Computed values

We ran r²SCAN on niobium nickel silicide (Nb3NiSi3) (space group C2/m) and found that its elastic stiffness C46 is 7.1 GPa.

When strontium yttrium iron oxide (Sr3YFe2O9) (space group P-3m1) is calculated with r2SCAN+U, the magnetic moment per atom is 0.5 μ_B/atom.

When Mg(BF4)2 (magnesium tetrafluoroborate) (space group C2/c) is calculated with r2SCAN+rVV10, the splitting of the top two valence bands is 0.00 eV.

We ran r²SCAN on TiTa2Rh5 intermetallic (space group Pbam) and found that its DOS at EF is 0.72 per eV per atom.

When AsBa8N4 (space group C2/m) is calculated with r2SCAN+rVV10, the main component Vzz of the EFG tensor at As is -11.3 ×10²¹ V/m², the EFG asymmetry parameter η at the As site is 0.39, the modulus of the arsenic nuclear quadrupole coupling e²Qq/h is 85.2 MHz and the highest As NQR frequency is 43.6 MHz.

When C26H24Cl6N2O2Pt (space group P-1) is calculated with r2SCAN+rVV10, the energy above the convex hull is 146 meV/atom, the energy of cohesion is 4.93 eV/atom, the density ρ is 2.03 g/cm^3 and the SOC-corrected formation energy is -0.241 eV/atom.

When La2TiP2N6 (space group R-3m) is calculated with r²SCAN, the electron DOS effective mass is 1.3 m0, the effective density of states in the conduction band at room temperature is 3.5e+19 cm^-3, the energy offset of the second conduction band from the first is 0.07 eV, the hole effective mass mh* is 0.62 m0, the density of states effective mass of holes is 0.63 m0 and the hole effective density of states (Nv) at room temperature is 1.2e+19 cm^-3.

When Ag2GeMnS4 (space group I-42m) is calculated with r²SCAN, the ⟨q_Bader⟩(Ag) is 0.44 e, the ⟨q_Bader⟩(Mn) is 1.24 e, the ⟨q_Bader⟩(Ge) is 1.43 e and the ⟨q_Bader⟩(S) is -0.89 e.

When cesium lithium barium fluoride (CsLiBaF4) (space group Cmcm) is calculated with r2SCAN shifted to the HSE06 gap, the na(589 nm) is 1.55, the index of refraction along b at a wavelength of 589 nm is 1.55 and the refractive index along the c axis at 589 nm is 1.54.

When SrMgCu10 (space group Pmmm) is calculated with r²SCAN, the absorption cross section per unit volume of a small sphere in water from 400 to 700 nm is 24 μm²/μm³ and the absorption cross section per unit volume of a small sphere in water from 700 to 1350 nm is 3.2 μm²/μm³.

When recoil-free γ-ray resonance absorption by ruthenium-99 in Ru2Rh intermetallic (space group Cmcm) is calculated with r²SCAN, the mean IS (vs. metallic Ru) is 0.00 mm/s.

We ran r2SCAN+rVV10 on rubidium silver plutonium sulfide (RbAgPuS3) (space group Cmcm) and found that its CBM effective mass is 7.50 m0.

When lithium thallium plutonium chloride (LiTlPuCl5) (space group C2/c) is calculated with r2SCAN+U, the ⟨q_Bader⟩(Li) is 0.91 e, the ⟨q_Bader⟩(Tl) is 0.80 e, the ⟨q_Bader⟩(Pu) is 2.08 e and the ⟨q_Bader⟩(Cl) is -0.76 e.

When iron titanium chloride (Fe2TiCl8) (space group C2/m) is calculated with r2SCAN+U+rVV10 shifted to the HSE06 gap, the n(0) is 2.05, the electronic contribution to the dielectric constant is 4.22, the Δn (long-wavelength limit) is 0.235, the birefringence Δn at 589 nm is 1.924, the photon energy at which the direct absorption coefficient reaches 1 μm⁻¹ is 1.79 eV and the theoretical optical absorption onset relative to Eg is 0.06 eV.

When YPt6Ga4 (space group P-6m2) is calculated with r²SCAN, the Ga 4p PDOS per atom integrated over occupied states is 2.2 and the band center ε_4p − EF of occupied Ga states is -4.33 eV.

When Zr2Fe3Ni intermetallic (space group R-3m) is calculated with r²SCAN, the magnetic moment per atom is 0.0 μ_B/atom.